Computed values

HSE03 run on Al2SbP [Cm] finished: computed band gap = 1.56 eV
HSE06@PBE run on Ga5Al2Sb7 [Imm2], In substituting for Ga (site 1 of 3), 1 in 10 finished: computed widest gap near the Fermi level = 0.903 eV, computed gap between filled and empty levels = 0.903 eV
DFT-PBE run on ordered Ge0.2Si0.8 [Imma], Bi atom occupying a Ge lattice site (Bi_{Ge}), sublattice concentration 1/6 finished: computed widest gap near the Fermi level = 0.339 eV, computed gap between filled and empty levels = 0.000 eV [experiment: Ge0.2Si0.8 (alloy, amorphous): optical gap = 1.62 eV (film, hydrogenated (a-Si1-xGex:H), glow discharge)]
DFT-PBEsol run on Cd5S2SeTe2 (11-20) [R3m], 8.7 Å slab finished: surface energy = 0.26 J/m2
DFT-PBE run on scheelite-type strontium molybdate(VI) [I4_1/a] finished: computed widest gap near the Fermi level = 3.693 eV, computed gap between filled and empty levels = 3.693 eV
DFT-PBE run on distrontium copper trioxide [Immm], neutral O-site vacancy (V_{O}) (next to 1 Cu), simulation box of 30 atoms (remark: doubtful: the average over energy may be far from the value at the Fermi level itself, and can even change the other way) finished: density of states within about 0.4 eV of the Fermi level = 0.159 states/eV per atom
PBE+D3(BJ) run on HfSTe [P3m1], 2D form, 5-layer-thick film finished: density of states within about 0.2 eV of the Fermi level = 0.221 states/eV per atom
DFT-PBEsol run on ordered Sn0.5Ge0.5C [Cm] finished: mean distance from Sn to its 4 nearest neighbours = 2.169 Å, mean distance from Ge to its 4 nearest neighbours = 1.990 Å